Computed values

Crystal & Space group & Functional & Volume per atom [Å^3/atom] \\
\hline
Tl$_{2}$ZnZrS$_{4}$ & C2/m, No. 12 & MACE-MPA-0 (machine-learned potential) & 24 \\